Ba2HgAsSb (P21/m) | BLYP (remark: doubtful: the gap is so narrow that the bands may be inverted) | electron effective mass: 0.08 electron masses